Computed values

## TiGeSi2O8 in No. 156, external pressure of 5 GPa
PBEsol+U results
calculated VBM–CBM gap: 4.7 eV

## W3Ni2Al4 in No. 21
DFT (PBE) results
mean density of states in a window of roughly ±0.2 eV centred on EF: 0.719 states/eV per atom

## Fe3Co3Pt2 in Pmmm
vdW-DF-cx results
mean density of states in a window of roughly ±0.2 eV centred on EF: 1.078 states/eV per atom
degree of spin polarisation around EF: -43.77 %
largest on-site spin moment: 2.692 μB

## MgZnO2 in Pmn21
DFT (PBE) results
lowest zone-centre optic mode frequency (negative when imaginary): 111.9 cm^-1

## Ga2AlP3 in No. 119, under biaxial strain of -0.75% in the (001) plane
r²SCAN+D4 results
calculated VBM–CBM gap: 1.8 eV

## GaAlN2 in Pm
MACE-MPA-0+D3(BJ) (machine-learned potential) results
atomic volume: 11 Å^3/atom

## Tl3AsSe2S in No. 8, +0.8% [001] uniaxial strain
DFT (PBEsol) results
calculated VBM–CBM gap: 0.8 eV

## ordered Mo0.75W0.25S2 in No. 44, under biaxial strain of +1% in the (010) plane
rev-vdW-DF2 results
strain energy Es: 2.850 meV/atom
mean in-plane normal stress in the tension-positive convention: 2.677 GPa

## PtPdSi in No. 216, under biaxial strain of +1.5% in the (001) plane
r²SCAN+rVV10 results
mean density of states in a window of roughly ±0.2 eV centred on EF: 0.389 states/eV per atom
Fermi-surface average of vF: 7.593 10⁵ m/s

## ZnY2Se4 in No. 227
PET-OMat-S (machine-learned potential) results
atomic volume: 27 Å^3/atom

## skutterudite CoSb3
hybrid DFT (HSE06) results
calculated VBM–CBM gap: 0.7 eV
measured: band gap 0.23 eV (skutterudite)

## Li2ZrF6 in No. 162, under biaxial strain of +0.5% in the (0001) plane
DFT (PBEsol) results
remark: doubtful
electron effective mass m*: 4.41 mₑ